DFT results

Within r²SCAN+rVV10, TaSe2 (P-1, No. 2) is found to have a Ta 5d contribution to N(E_F) in states per eV per Ta atom of 0.59 and a Se 4p contribution to N(E_F) in states per eV per Se atom of 0.11.